Simulation summary

With DD-PBE0 on HSE06 geometries, we obtain for bromine on the oxygen site (Br(O)) in monoclinic HfO2 (P21/c) (charge 0, spin 1/2, on the O site with 3 Hf at a mean 2.08 Å, about C1 symmetry, nucleus: Hf with 7 O at 2.05 to 2.26 Å, 5.48 Å from the atom with the most spin) (remark: hardly checked against measurements for such a metal; the orbital term is left out, and may be large; the isotropic part lacks core polarization) an A_iso(¹⁷⁷Hf) of 11.8 MHz and a ¹⁷⁷Hf anisotropic hyperfine parameter b (A∥ = a + 2b) of -0.28 MHz.